When monoclinic Ru₅NiSi₆ (ruthenium nickel silicide) (space group C2/m) (uniaxially strained by +1% along [010]) is calculated with DFT-PBEsol, the volume is 12.2 Å³ per atom.
We ran DFT-PBEsol on triclinic NaSbV₄O₁₂ (space group P-1) and found that its calculated smallest direct gap is 1.527 eV.